First-principles data

## amorphous InGaZnO4 (cooled at 3 K/ps), Ga atom (bonded to 4 O; to 5 O without the defect; 3.78 Å from the defect) at interstitial H (charge -1; as a hydroxyl; nearest metals Ga at 2.4 Å, Zn at 2.5 Å, Ga at 2.5 Å, Zn at 2.7 Å and Zn at 2.8 Å)
r2SCAN results
remark: such values missed their lab check; a learned potential made the glass; it may ionize in a larger cell; metals trap two of the electrons, and in HSE06 such forms are almost never as stable as charge +1; includes a lasting rearrangement of the glass
⁷¹Ga QCC (C_Q): -13.6 MHz
EFG asymmetry parameter η: 0.71